Simulation summary

Hg2TeS [P-4m2] | PET-OMAD-S (machine-learned potential) | energy relative to the composition-weighted average of HgTe and HgS in their F$\bar{4}$3m forms: 26.32 meV per atom